DFT results

crystal	symmetry	case	method	remark	density of states within about 0.4 eV of the Fermi energy [states/eV per atom]
TaNbMo2C2	P3m1	neutral C vacancy (next to 3 Mo and 3 Ta), 24-atom cell	r²SCAN+SOC	-	0.510
triclinic Ba<sub>7</sub>LaBi<sub>2</sub>Se<sub>4</sub>	P1, no. 1	distant pair	HISS	-	0.577
Cu3Au-type PdCu<sub>3</sub>	-	Mg<sub>Pd</sub>, 1 out of 8	HSE06 hybrid DFT	doubtful	0.197
Nb3MoN4	P-6m2	neutral Nb vacancy (site 1 of 2), 32-atom cell	r²SCAN+SOC	-	0.413